Simulation summary

[r2SCAN] Ba3Mg3Ag2 in Pnma: electrons per atom (filled shells, Ba 5p) = 6.0, band centre from the Fermi level (filled shells, Ba 5p) = -14.35 eV, electrons per atom (filled shells, Ag 4d) = 9.9, band centre from the Fermi level (filled shells, Ag 4d) = -4.97 eV
[r2SCAN] MgCu2Au6 in C2/m, no. 12: electrons per atom (filled shells, Cu 3d) = 9.8, band centre from the Fermi level (filled shells, Cu 3d) = -2.45 eV, electrons per atom (filled shells, Au 5d) = 9.8, band centre from the Fermi level (filled shells, Au 5d) = -4.70 eV
[r2SCAN] MgPt2Ag in I4/mmm: electrons per atom (filled shells, Pt 5d) = 9.3, band centre from the Fermi level (filled shells, Pt 5d) = -2.65 eV, electrons per atom (filled shells, Ag 4d) = 9.8, band centre from the Fermi level (filled shells, Ag 4d) = -4.68 eV
[r2SCAN] PuPtIn in P-62m, no. 189: electrons per atom (filled shells, Pu 6d) = 2.4, band centre from the Fermi level (filled shells, Pu 6d) = -3.07 eV, electrons per atom (filled shells, Pu 5f) = 5.4, band centre from the Fermi level (filled shells, Pu 5f) = -1.05 eV, electrons per atom (filled shells, Pt 5d) = 8.9, band centre from the Fermi level (filled shells, Pt 5d) = -3.58 eV
[r2SCAN] Zr2Co3Ge4 in Cmce, no. 64: electrons per atom (filled shells, Ge 4p) = 2.9, band centre from the Fermi level (filled shells, Ge 4p) = -3.91 eV
[r2SCAN] SrNi2RuGa4 in R-3m, no. 166: electrons per atom (filled shells, Ga 4p) = 2.3, band centre from the Fermi level (filled shells, Ga 4p) = -3.35 eV
[r2SCAN] Y3Ru4Al12 in P63/mmc: electrons per atom (filled shells, Y 4d) = 2.2, band centre from the Fermi level (filled shells, Y 4d) = -2.24 eV, electrons per atom (filled shells, Ru 4d) = 7.7, band centre from the Fermi level (filled shells, Ru 4d) = -2.32 eV, electrons per atom (filled shells, Al 3p) = 2.1, band centre from the Fermi level (filled shells, Al 3p) = -3.42 eV
[r²SCAN+U] Tl4MnPu3O12 in Im-3m, no. 229: electrons per atom (filled shells, Tl 6s) = 1.8, band centre from the valence band top (filled shells, Tl 6s) = -2.63 eV, electrons per atom (filled shells, Tl 6p) = 0.5, band centre from the valence band top (filled shells, Tl 6p) = -3.17 eV, electrons per atom (filled shells, Mn 3d) = 5.1, band centre from the valence band top (filled shells, Mn 3d) = -3.11 eV
[r2SCAN] Ti4InGaC2 in P-6m2: electrons per atom (filled shells, Ti 3d) = 2.8, band centre from the Fermi level (filled shells, Ti 3d) = -2.24 eV, electrons per atom (filled shells, In 5s) = 1.2, band centre from the Fermi level (filled shells, In 5s) = -5.48 eV, electrons per atom (filled shells, In 5p) = 2.4, band centre from the Fermi level (filled shells, In 5p) = -2.89 eV
[r2SCAN] Sr2Ni4GeSb3 in P-4m2, no. 115: electrons per atom (filled shells, Sb 5s) = 1.7, band centre from the Fermi level (filled shells, Sb 5s) = -9.96 eV, electrons per atom (filled shells, Sb 5p) = 3.9, band centre from the Fermi level (filled shells, Sb 5p) = -3.46 eV
[r2SCAN] CaPt2In in P63/mmc, no. 194: electrons per atom (filled shells, Pt 5d) = 9.3, band centre from the Fermi level (filled shells, Pt 5d) = -2.83 eV, electrons per atom (filled shells, In 5s) = 1.4, band centre from the Fermi level (filled shells, In 5s) = -5.89 eV, electrons per atom (filled shells, In 5p) = 2.1, band centre from the Fermi level (filled shells, In 5p) = -3.45 eV
[r2SCAN] Ta2Ru3Pd3 in Pmmm, no. 47: electrons per atom (filled shells, Ta 5d) = 3.7, band centre from the Fermi level (filled shells, Ta 5d) = -3.15 eV, electrons per atom (filled shells, Ru 4d) = 7.3, band centre from the Fermi level (filled shells, Ru 4d) = -2.56 eV, electrons per atom (filled shells, Pd 4d) = 9.1, band centre from the Fermi level (filled shells, Pd 4d) = -3.90 eV
[r²SCAN+rVV10] HgMnGa4Se8 in C2, no. 5: electrons per atom (filled shells, Ga 4p) = 1.7, electrons per atom (filled shells, Se 4p) = 4.6, band centre from the valence band top (filled shells, Se 4p) = -2.31 eV
[r²SCAN+rVV10] NaTlGaI3 in P21/m, no. 11: electrons per atom (filled shells, Tl 6s) = 1.9, band centre from the valence band top (filled shells, Tl 6s) = -4.81 eV, electrons per atom (filled shells, Tl 6p) = 1.0, electrons per atom (filled shells, Ga 4s) = 1.5, band centre from the valence band top (filled shells, Ga 4s) = -4.75 eV, electrons per atom (filled shells, Ga 4p) = 1.5
[r2SCAN] ErPtBi in F-43m, no. 216: electrons per atom (filled shells, Er 5d) = 2.1, band centre from the Fermi level (filled shells, Er 5d) = -3.13 eV, electrons per atom (filled shells, Pt 5d) = 9.0, band centre from the Fermi level (filled shells, Pt 5d) = -3.93 eV, electrons per atom (filled shells, Bi 6s) = 1.7, band centre from the Fermi level (filled shells, Bi 6s) = -11.89 eV
[r2SCAN] Hf6TiSb2 in P-62m, no. 189: electrons per atom (filled shells, Hf 5d) = 3.1, band centre from the Fermi level (filled shells, Hf 5d) = -2.01 eV, electrons per atom (filled shells, Ti 3d) = 3.0, band centre from the Fermi level (filled shells, Ti 3d) = -1.62 eV, electrons per atom (filled shells, Sb 5s) = 1.4, band centre from the Fermi level (filled shells, Sb 5s) = -10.74 eV
[r2SCAN] K2Zn(NH2)4 in P21/c, no. 14: electrons per atom (filled shells, K 3p) = 6.0, band centre from the valence band top (filled shells, K 3p) = -12.91 eV, electrons per atom (filled shells, Zn 3d) = 10, band centre from the valence band top (filled shells, Zn 3d) = -4.56 eV, electrons per atom (filled shells, N 2p) = 4.5, band centre from the valence band top (filled shells, N 2p) = -3.08 eV
[r²SCAN+rVV10] NaSnSbBr6 in P42nm: electrons per atom (filled shells, Sn 5s) = 1.9, band centre from the valence band top (filled shells, Sn 5s) = -5.27 eV, electrons per atom (filled shells, Sn 5p) = 1.4, electrons per atom (filled shells, Sb 5s) = 2.0, band centre from the valence band top (filled shells, Sb 5s) = -8.23 eV, electrons per atom (filled shells, Sb 5p) = 2.1
[r2SCAN] Sr3PtO6 in R-3: electrons per atom (filled shells, Pt 5d) = 7.0, band centre from the Fermi level (filled shells, Pt 5d) = -5.17 eV, electrons per atom (filled shells, O 2p) = 5.1, band centre from the Fermi level (filled shells, O 2p) = -2.26 eV
[r2SCAN] Mg3Rh4Sn4 in Immm, no. 71: electrons per atom (filled shells, Rh 4d) = 8.7, band centre from the Fermi level (filled shells, Rh 4d) = -2.43 eV, electrons per atom (filled shells, Sn 5s) = 1.4, band centre from the Fermi level (filled shells, Sn 5s) = -7.67 eV, electrons per atom (filled shells, Sn 5p) = 2.7, band centre from the Fermi level (filled shells, Sn 5p) = -3.63 eV
[r²SCAN+U] Co7(HPO4)4(PO4)2 in P-1, no. 2: electrons per atom (filled shells, Co 3d) = 7.2, band centre from the valence band top (filled shells, Co 3d) = -2.56 eV, electrons per atom (filled shells, H 1s) = 0.4, band centre from the valence band top (filled shells, H 1s) = -8.64 eV, electrons per atom (filled shells, P 3p) = 1.1, band centre from the valence band top (filled shells, P 3p) = -6.16 eV
[r2SCAN] BaMg2Zn2Sn2 in R-3m: electrons per atom (filled shells, Sn 5p) = 4.1, band centre from the Fermi level (filled shells, Sn 5p) = -2.47 eV
[r2SCAN] V6CS2 in C2/m: electrons per atom (filled shells, V 3d) = 4.0, band centre from the Fermi level (filled shells, V 3d) = -2.37 eV, electrons per atom (filled shells, C 2p) = 3.4, band centre from the Fermi level (filled shells, C 2p) = -4.69 eV, electrons per atom (filled shells, S 3p) = 4.4, band centre from the Fermi level (filled shells, S 3p) = -6.91 eV
[r2SCAN] Rh2ZrSn in I4/mmm, no. 139: electrons per atom (filled shells, Rh 4d) = 8.4, band centre from the Fermi level (filled shells, Rh 4d) = -3.07 eV, electrons per atom (filled shells, Zr 4d) = 3.0, band centre from the Fermi level (filled shells, Zr 4d) = -3.26 eV, electrons per atom (filled shells, Sn 5s) = 1.3, band centre from the Fermi level (filled shells, Sn 5s) = -8.89 eV